Computed values

Calculations on VCoAs (space group Pnma) with MS0 (remark: doubtful: it includes the strain energy of another functional's geometry) yield a formation energy from the elements of -0.52 eV per atom.

Calculations on a 2D sheet of InTe (space group R-3m) (3-layer) with r2SCAN+D4+SOC (remark: doubtful) yield an electron effective mass m* of 0.31 m₀.